Simulation summary

α-quartz SiO2 (space group P3_221), platinum dopant on a silicon site, charge +1, spin 1/2, about C2 symmetry, nucleus: Si with 4 O at 1.59 to 1.68 Å, 3.13 Å from the atom with the most spin, mean of 2 alike by DD-PBE0 on HSE06 geometries (remark: the ground state is unsure) -> net spin on the atom (in its Voronoi cell) 0.001 electrons
SiHOCH3 adsorbed on Si-terminated NbSi2(10-12) by RPBE//rev-vdW-DF2 (remark: the same calculation in rev-vdW-DF2 missed its lab check; the surface itself rearranges) -> formation energy (against CH4(g), H2O(g), SiH4(g) and H2(g)) 0.36 eV
clean (111)-oriented copper surface, one impact of a neutral 25 eV H atom, normal incidence, impact parameters 0.71 and 1.90 Å to two top-layer Cu atoms, slab at 0 K, depth measured from the topmost host atom, positive inward by r2SCAN molecular dynamics (remark: one trajectory, not a mean; leaves out the loss to the electrons, which may be larger) -> distance from the projectile to its nearest atom (at 26.6 fs) 2.48 Å
3C-SiC (space group F-43m), B on C's site, charge -1 by DFT-HSE06 -> distance from B to Si (the 4 nearest Si) 1.90 Å, stretching force constant between B and Si (the 4 nearest Si) 13.9 eV/Å²
CH3OH* dissociation to CH2OH* and H* on the PhEt-covered Ru(10-15) surface (1.8 PhEt/nm²), 1.69 nm² cell, PhEt: ethylbenzene by RPBE//rev-vdW-DF2 (remark: not checked against measurements) -> reaction energy (each species adsorbed separately) -0.34 eV
2H-MoTe2 (P63/mmc) with Nb on 12.5% of the Mo sites (1.6×10²¹ cm⁻³), bulk layered crystal, periodic array of neutral dopants, at the undoped r2SCAN+rVV10 lattice, site symmetry -6m2 by r2SCAN+rVV10 (remark: not checked against measurements) -> mean nearest-neighbor distance of Nb 2.761 Å, displacement of Nb from the lattice site 0.00 Å, mean nearest-neighbor distance of the replaced atom in the undoped host 2.722 Å
Ta at the coherent Σ3 (112)[1-10] twin STGB of Mo (bcc), solute coverage 1.37 atoms/nm² by DFT-PBEsol (remark: the same calculation in r2SCAN missed its lab check; the solute's site lies off the boundary plane) -> segregation energy from its most stable site in bulk Mo (negative if bound) (most stable site) 0.04 eV
gas-phase dissociative electron attachment e⁻ + Sn(NMe2) → Sn + NMe2⁻ by ωB97M-V//ωB97X-D3(BJ) (remark: not checked against measurements; an atom's spin-orbit lowering may be too small) -> thermochemical threshold energy at 0 K 2.00 eV
La5Ni6In11 (space group Cmmm), r2SCAN structure, axes c < a < b by LAK -> ballistic conductance per area (across the (111) plane) 0.231 ×10¹⁵ S/m²
monoclinic HfO2 (space group P2_1/c), sulfur dopant on an oxygen site, charge -1, spin 1/2, on the O site with 3 Hf at a mean 2.08 Å, about C1 symmetry, nucleus: Hf with 6 O at 2.14 to 2.26 Å and 1 S at 2.39 Å, with the most spin by PBEsol on HSE06 geometries -> net spin on the atom (in its Voronoi cell) 0.249 electrons
cubic In2O3, aluminum–nitrogen defect pair (Al_{In}–N_{O}), lowest formation energy configuration for each q by DFT-r2SCAN (remark: the supercell may bias an open shell's anisotropy; not checked against measurements) -> slope of the formation energy with tensile biaxial strain in the (001) plane (charge 0, minimum over orientations) 76 meV/%, slope of the formation energy with tensile biaxial strain in the (001) plane (charge 0, maximum over orientations) 129 meV/%, slope of the formation energy with tensile strain under uniaxial stress along [110] (charge 0, minimum over orientations) 22 meV/%, slope of the formation energy with tensile strain under uniaxial stress along [110] (charge 0, maximum over orientations) 51 meV/%
gaseous TiClBr, name: bromochlorotitanium by ωB97X-D3(BJ) -> Hirshfeld charge on the Ti atom 0.48 e, Hirshfeld charge on the Cl atom -0.25 e, Hirshfeld charge on the Br atom -0.23 e, Hirshfeld spin population on the Ti atom 1.97, Hirshfeld spin population on the Cl atom 0.02, Hirshfeld spin population on the Br atom 0.01
Ir(PF3)4* → Ir(PF3)3* + PF3* on Al/Ir-terminated IrAl(110) by harmonic transition-state theory on r2SCAN+rVV10//rev-vdW-DF2 (remark: the same calculation in rev-vdW-DF2 missed its lab check on barriers; the saddle is mainly another motion than the bond's breaking) -> log10 of the forward rate constant in s⁻¹ (200 °C) 11.6, log10 of the forward rate constant in s⁻¹ (300 °C) 11.7, log10 of the forward rate constant in s⁻¹ (400 °C) 11.7, log10 of the backward rate constant in s⁻¹ (300 °C, per site at unit coverages) -9.9
H2O adsorbed on bare Ni(100), coverage 1.04 per nm², intact by r2SCAN+rVV10 -> shortest bond from adsorbate O to surface Ni 2.15 Å, largest change in O-H bond length on adsorption 0.009 Å
dissociative electron attachment to gas-phase Zn(NiPr2) giving NiPr2⁻ and Zn by PBE0-D3(BJ)//ωB97X-D3(BJ) (remark: not checked against measurements) -> thermochemical threshold energy at 0 K -0.17 eV
gaseous Hf(MeCp)2, name: bis(methylcyclopentadienyl)hafnium by r2SCAN-D4//ωB97X-D3(BJ) (remark: the singlet is spin-contaminated, so the true gap is probably about twice this; a ground state's spin is unsure) -> electronic energy of the singlet relative to the triplet 0.04 eV